Computed values

* TiWGe4 in #22: DFT (r2SCAN) average volume per atom 15 A^3/atom
* GaB2As2Sb in #44: DFT-PBEsol average volume per atom 17 A^3/atom
* CaMnRuSi2 in #119: DFT (r2SCAN) average volume per atom 17 A^3/atom
* V3Ru3Ga2 in R3m: DFT (r2SCAN) average volume per atom 13 A^3/atom
* ScInBiO2 in #107: DFT (r2SCAN) average volume per atom 18 A^3/atom
* MnFe in P-6m2: PET-OMat-S (machine-learned potential) average volume per atom 10 A^3/atom
* ZrTiWSi2 in #65: DFT (r2SCAN) average volume per atom 16 A^3/atom
* Y4Bi2AsTe in #10: MACE-MPA-0 (machine-learned potential) average volume per atom 29 A^3/atom
* InGa3AlP5 in Cm: DFT (r2SCAN) average volume per atom 21 A^3/atom
* Ac2S2Te in #164: DFT (r2SCAN) average volume per atom 34 A^3/atom
* Rb2NiCl5 in I4mm: hybrid DFT (HSE06) average volume per atom 31 A^3/atom
* TaNbNi10 in #2: DFT-PBEsol average volume per atom 11 A^3/atom
* CuAg3Cd2I8 in #5: GFN1-xTB (tight binding) average volume per atom 37 A^3/atom
* CaSnZn2O4 in Pmm2: DFT (LDA) (remark: doubtful: it relaxed to a cell whose proportions differ from the given one's by over 8%) average volume per atom 15 A^3/atom
* Rh2CuAl3 in #10: DFT-PBEsol average volume per atom 13 A^3/atom
* MnCo3Ni3 in #176: DFT-PBEsol average volume per atom 11 A^3/atom
* Cd3Zn2Se3S2 in #8: DFT (r2SCAN) average volume per atom 25 A^3/atom
* Ta8CoNi3Al12 in R-3m: EAM (force field) (remark: doubtful: it relaxed to a cell whose proportions differ from the given one's by over 8%) average volume per atom 16 A^3/atom
* CuGa2AsSe2 in Cmc21: PET-OMAD-S (machine-learned potential) average volume per atom 22 A^3/atom
* Lu4Te3SO3 in #5: DFT-PBEsol average volume per atom 21 A^3/atom
* PtRh2CoAl4 in #12: DFT-PBEsol average volume per atom 13 A^3/atom
* W7Cr6 in #166: MACE-MPA-0 (machine-learned potential) average volume per atom 14 A^3/atom
* SrIrIn4 in Pmma: PET-MAD-S 1.6 (machine-learned potential) average volume per atom 24 A^3/atom
* Hf3SnSe8 in #10: SCAN+rVV10 average volume per atom 26 A^3/atom
* In3Au in #225: DFT-PBEsol average volume per atom 23 A^3/atom
* Ba4Pt4Ga6SnPb in P1: DFT-PBEsol average volume per atom 24 A^3/atom
* SrGaP2O8 in C2/m: DFT (r2SCAN) average volume per atom 13 A^3/atom
* Fr2NbBr6 in #225: PET-MAD-S 1.6 (machine-learned potential) average volume per atom 36 A^3/atom
* LiCo2IO6 in R3: DFT-PBEsol average volume per atom 10 A^3/atom
* Pt3B2 in #167: DFT-PBEsol average volume per atom 12 A^3/atom
* CaCo2Si2 in #139: DFT-PBEsol average volume per atom 15 A^3/atom
* Mg6TlIn3Ga6 in C2: DFT-PBEsol average volume per atom 20 A^3/atom